Calculated properties

lone Re adatom at a B-type step edge on the Re(0001) surface by transition-state theory on r2SCAN+rVV10 (remark: this method missed its lab check on barriers) -> step-edge diffusion hop rate per path along the lower side of the step at 25 °C 520 s⁻¹, step-edge diffusion hop rate per path along the lower side of the step at 100 °C 42000 s⁻¹, step-edge diffusion hop rate per path along the lower side of the step at 250 °C 6.2e+06 s⁻¹, step-edge diffusion hop rate per path along the lower side of the step at 400 °C 9.9e+07 s⁻¹
isolated Ru adatom at the B-type step (triangular microfacet) on Au(111) by transition-state theory on r2SCAN+rVV10 (remark: this method missed its lab check on barriers; the adatom is metastable, as it's lower once it enters or rearranges the surface) -> step-edge diffusion hop rate per path along the lower side of the step at 25 °C 420 s⁻¹, step-edge diffusion hop rate per path along the lower side of the step at 100 °C 39000 s⁻¹, step-edge diffusion hop rate per path along the lower side of the step at 250 °C 6.9e+06 s⁻¹, step-edge diffusion hop rate per path along the lower side of the step at 400 °C 1.2e+08 s⁻¹
one Zn adatom at the A step of Al(111), the step with a square microfacet by transition-state theory on RPBE with r2SCAN+rVV10's prefactor (remark: the same calculation in r2SCAN+rVV10 missed its lab check on barriers) -> step-edge diffusion hop rate per path along the lower side of the step at 25 °C 1.5e+08 s⁻¹, step-edge diffusion hop rate per path along the lower side of the step at 100 °C 1.2e+09 s⁻¹, step-edge diffusion hop rate per path along the lower side of the step at 250 °C 1.2e+10 s⁻¹, step-edge diffusion hop rate per path along the lower side of the step at 400 °C 4.3e+10 s⁻¹